Calculated properties

Compound; Case; Method; Remark; Result
otherwise adsorbate-free Si(001)-2×1 at −1.5% in-plane strain; "reaction SiH2Cl* → SiH2* + Cl* (decomposition of an adsorbed fragment; the group's Cl moves to a surface Si atom that is three or more bonds from its site, and its Si atom bonds to a surface Si atom that is two bonds from its site) at the two atoms of one dimer (Si-SiH2Cl and Si-Cl), A = 2.29 nm² per surface cell"; r2SCAN+rVV10; "this method missed its lab check on barriers; a state with two lone dangling bonds may have a lower, spin-polarized form"; "activation barrier 0.55 eV; reverse barrier 1.20 eV"
hydroxylated (101) face of α-cristobalite (SiO2) bearing 4.9 Q³ silanols per nm²; "etch step (*NH)2(*O)SiF + HF(g) → (*NH)2SiF2 + *OH (HF breaking the Si-O back bond; NH in place of two of the site's O neighbours), simulation cell of 1.63 nm²"; HSE06-D3(BJ)//r2SCAN+rVV10; r2SCAN+rVV10 missed its lab check on barriers; "activation barrier (from the adsorbed state) 1.82 eV; transition-state energy (relative to the separated reactants) 1.19 eV; reverse barrier 1.23 eV"